[PBEsol] Ca2Li5Al2 in P4/mmm: E_form = 0.0 eV atom⁻¹
[rev-vdW-DF2] TiTaW4 in F-43m (remark: doubtful: it includes the strain energy of another functional's geometry): E_form = 0.0 eV atom⁻¹
[PET-OMAD-S (machine-learned potential)] LaPdAl in P-6m2 (remark: doubtful: it relaxed to a cell whose proportions differ from the given one's by over 8%): E_form = -0.7 eV atom⁻¹
[r2SCAN] Fe5Sn in Cmmm (remark: doubtful: it includes the strain energy of another functional's geometry): E_form = 0.1 eV atom⁻¹
[WC] Zr2CoRh in Cmmm (remark: doubtful: it includes the strain energy of another functional's geometry): E_form = -0.5 eV atom⁻¹
[RPA@r2SCAN] copper aluminium diselenide in R3m: E_form = -0.7 eV atom⁻¹
[PBEsol] BaNiO2 in P3121: E_form = -1.7 eV atom⁻¹
[r2SCAN] Ba3SrPo4 in Pm-3m: E_form = -1.8 eV atom⁻¹
[r2SCAN] MnAu14Sn in P4/mmm: E_form = 0.0 eV atom⁻¹
[r2SCAN] MnCoPt6 in P4mm (remark: doubtful: it includes the strain energy of another functional's geometry): E_form = -0.3 eV atom⁻¹
[PBEsol] NbMn2Ga in Fm-3m: E_form = -0.2 eV atom⁻¹
[HSE06] CSe2 in R-3c (remark: doubtful: it includes the strain energy of another functional's geometry): E_form = 0.7 eV atom⁻¹
[r2SCAN] indium sesquioxide in Cmc21: E_form = -1.5 eV atom⁻¹; vs measured: In2O3 (Ia-3): formation enthalpy -934.5 kJ/mol
[LDA] PdCu2Li2 in R-3m: E_form = -0.2 eV atom⁻¹
[LAK] TaMoN2 in Pmm2, ordered, space group Pmm2, 17% unlike pairs (remark: doubtful: it includes the strain energy of another functional's geometry): E_form = -0.8 eV atom⁻¹
[PET-OMAD-S (machine-learned potential)] W2Ag in Fmmm: E_form = 0.4 eV atom⁻¹
[r2SCAN] Cr2SnC in R3m: E_form = 0.1 eV atom⁻¹
[HSE06+D3(BJ)] C32H26P2O4 in P-1: E_form = -0.1 eV atom⁻¹
[LDA] Mg4AuCu2Ga in R-3m (remark: doubtful: it includes the strain energy of another functional's geometry): E_form = -0.2 eV atom⁻¹
[MACE-MPA-0 (machine-learned potential)] CoNi in P4/nmm: E_form = 0.0 eV atom⁻¹
[r2SCAN] InBiO2 in C2/c: E_form = -1.3 eV atom⁻¹
[rVV10] C9H7N3OSe in P-1: E_form = -0.1 eV atom⁻¹
[LAK] Y4HfTi3O14 in R-3m (remark: doubtful: it includes the strain energy of another functional's geometry): E_form = -3.8 eV atom⁻¹
[WC] PtAuF4 in C2/m: E_form = -0.8 eV atom⁻¹
[PBEsol] BaSrIn2 in R3m: E_form = -0.4 eV atom⁻¹
[HSE06] K2InBr4Cl in I4mm: E_form = -1.5 eV atom⁻¹
[PBEsol] CaSc2HfO6 in P4/mmm: E_form = -2.9 eV atom⁻¹
[rMS-RPBEl] SbS2H in R3m (remark: doubtful: it includes the strain energy of another functional's geometry): E_form = 0.6 eV atom⁻¹
[PET-MAD-S 1.6 (machine-learned potential)] Al5P2AsSb2 in R3m, R3m order with 21% unlike pairs: E_form = -0.5 eV atom⁻¹
[PBEsol] Sc2Ge2Te7 in C2/m: E_form = -0.3 eV atom⁻¹
[LDA] C18H10Cl2P2 in P21/c (remark: doubtful: it includes the strain energy of another functional's geometry): E_form = 0.1 eV atom⁻¹
[PBEsol] Ta6MoW4Fe in Imm2: E_form = -0.1 eV atom⁻¹